Calculated properties

According to DFT (PBEsol), the (10-11) In2Au4Sb surface [R-3m, No. 166] (6.2 Å film) (remark: doubtful) has a density of states within about 0.2 eV of the Fermi level of 0.306 states/eV per atom. According to DFT (r2SCAN), the (110) Fe4NbHf5 surface [P4/mmm, No. 123] (8.8 Å film) has a density of states within about 0.2 eV of the Fermi level of 0.867 states/eV per atom. At the TM level, Ag2SrGeS4 [Pmn21, No. 31] (remark: doubtful: it includes the strain energy of another functional's geometry) shows a formation energy of -0.71 eV per atom. According to OFR2, Co3Tl2O8 [C2/m] has a magnetic moment of 0.07 μB per atom. According to TM, a Cu_{Pt} center (site 1 of 4) in SnZn2Pt9 [P4/mmm, No. 123] (1 in 18) has a density of states within about 0.4 eV of the Fermi level of 0.645 states/eV per atom. According to WC, delta-MoN [P63mc] has a density of states within about 0.4 eV of the Fermi level of 0.390 states/eV per atom. At the hybrid DFT (HSE06) level, the (11-20) ScBN2 surface [P3m1, No. 156] (9.1 Å film) shows a theoretical smallest direct gap of 1.766 eV. According to HSE12s, a Pt_{Au} center (5-fold site) in AlGaAu2Ba [Cmme, No. 67] (1 in 12) has a density of states within about 0.4 eV of the Fermi level of 0.486 states/eV per atom.